## clean (0001) surface of ruthenium, reaction HfCp(NMe2)3 → C11H22HfN3* + H* (by C-H scission; HfCp(NMe2)3 = (cyclopentadienyl)tris(dimethylamido)hafnium) at a full inhibitor layer of ethanol (bound by EtOH → C2H5O* + ½ H2; 5.7 per nm²), supercell area of 1.57 nm²
optB88-vdW//r2SCAN+rVV10 results
remark: not checked against measurements; an unconfirmed saddle; the inhibitors move aside, over an unknown barrier
energy of the transition state with respect to the separated reactants: 0.97 eV
reaction barrier from the adsorbed state: 1.79 eV
transition-state energy difference between the inhibited and uninhibited surfaces (inhibited − uninhibited, each at its best site): 3.14 eV

## amorphous Si3N4 with surface densities of 4.3 NH2 and 4.3 NH per nm², reaction N-H* + Hf(OtBu)4 → N-Hf(OtBu)3* + tBuOH (Hf(OtBu)4 = tetrakis(tert-butoxo)hafnium) at a full inhibitor layer of acetic acid (bound by AcOH + NH2* → C2H3O2* + NH3; 4.3 per nm²), supercell area of 1.16 nm²
optB88-vdW//r2SCAN+rVV10 results
remark: not checked against measurements; from a constrained structure, not a true saddle; its edge-sharing tetrahedra may be unusually reactive; one patch of a glass that a learned potential made; the slab has a lower form
energy of the transition state with respect to the separated reactants: 1.28 eV
transition-state energy difference between the inhibited and uninhibited surfaces (inhibited − uninhibited, each at its best site): 2.40 eV

## borophosphosilicate glass with three B and two P to 14 Si (modelled as Si28B6P4O75), reaction B-O + H2 → B-H + H-O of one molecule with one B-O bond, at one 1.37 Å bond picked as typical, with the attacked B bonded to 3 O, and the leaving O to 1 B and 1 Si at an angle of 138° to the bond
PBE0-D3(BJ) on r2SCAN+rVV10 geometries results
remark: barely checked against measurements; the glass is a bond-switching model; probably about 0.2 eV too low, to judge by coupled cluster on molecules
barrier height ΔE‡ relative to the infinitely separated molecule and glass: 2.12 eV
activation energy relative to the molecule's lowest-energy state next to the bond: 2.23 eV

## amorphous Al2O3 surface bearing 7.2 OH groups per nm², reaction [C5H7O2]* + MoCl5 → Cl* + [C5H7O2]MoCl4* at a full inhibitor layer of acetylacetone (enol) (bound by Hacac + OH* → C5H7O2* + H2O; 3.6 per nm²), less one molecule per cell,, supercell area of 1.11 nm²
rev-vdW-DF2//r2SCAN+rVV10 results
remark: not checked against measurements; an unconfirmed saddle; one patch of a glass that a learned potential made; the slab has a lower form
energy of the transition state with respect to the separated reactants: 0.98 eV
reaction barrier from the adsorbed state: 1.60 eV

## amorphous SiO2 surface bearing 4.1 OH groups per nm², reaction O-H* + Mo(cht)(CO)3 → O-Mo(CO)3(cht·H)* (Mo(cht)(CO)3 = tricarbonyl(cycloheptatriene)molybdenum) at a full inhibitor layer of acetic acid (bound by AcOH + OH* → C2H3O2* + H2O; 3.4 per nm²), supercell area of 1.45 nm²
ωB97M-V//r2SCAN+rVV10 results
remark: not checked against measurements; one patch of a glass that a learned potential made; the slab has a lower form
energy of the transition state with respect to the separated reactants: 1.17 eV
reaction barrier from the adsorbed state: 1.97 eV
transition-state energy difference between the inhibited and uninhibited surfaces (inhibited − uninhibited, each at its best site): 1.14 eV
reaction energy from the separated reactants to the adsorbed products: 0.56 eV

## clean (110) surface of molybdenum, reaction Hf(NMe2)4 → C8H23HfN4* + H* (by C-H scission; Hf(NMe2)4 = tetrakis(dimethylamido)hafnium) at a full inhibitor layer of butylphosphonic acid (bound by BuPO3H2 → PC4H10O3* + ½ H2; 5.9 per nm²), supercell area of 1.54 nm²
optB88-vdW//r2SCAN+rVV10 results
remark: not checked against measurements; a surface atom is drawn up, over an unknown barrier; from a constrained structure, not a true saddle; its electronic state is in doubt; the inhibitors move aside, over an unknown barrier
energy of the transition state with respect to the separated reactants: 9.20 eV
reaction barrier from the adsorbed state: 9.94 eV
transition-state energy difference between the inhibited and uninhibited surfaces (inhibited − uninhibited, each at its best site): 11.97 eV

## amorphous HfO2 surface bearing 6.7 OH groups per nm², reaction [C6H5N]H* + Hf(NMe2)4 → [C6H5N]Hf(NMe2)3* + HNMe2 (Hf(NMe2)4 = tetrakis(dimethylamido)hafnium) at a full inhibitor layer of aniline (bound by aniline + OH* → C6H6N* + H2O; 4.2 per nm²), less one molecule per cell,, supercell area of 1.19 nm²
rev-vdW-DF2//r2SCAN+rVV10 results
remark: not checked against measurements; one patch of a glass that a learned potential made
energy of the transition state with respect to the separated reactants: 0.58 eV
reaction barrier from the adsorbed state: 1.32 eV
reaction energy from the separated reactants to the adsorbed products: 0.24 eV
E(separated products) − E(separated reactants): 0.07 eV

## clean (110) surface of tungsten, reaction Ta(NtBu)(NMe2)3 → C10H26N4Ta* + H* (by C-H scission; Ta(NtBu)(NMe2)3 = (tert-butylimido)tris(dimethylamido)tantalum) at a full inhibitor layer of aniline (bound by aniline → C6H6N* + ½ H2; 2.0 per nm²), supercell area of 1.48 nm²
rev-vdW-DF2//r2SCAN+rVV10 results
remark: not checked against measurements
energy of the transition state with respect to the separated reactants: -0.35 eV
reaction barrier from the adsorbed state: 0.61 eV
transition-state energy difference between the inhibited and uninhibited surfaces (inhibited − uninhibited, each at its best site): 3.03 eV
reaction energy from the separated reactants to the adsorbed products: -1.15 eV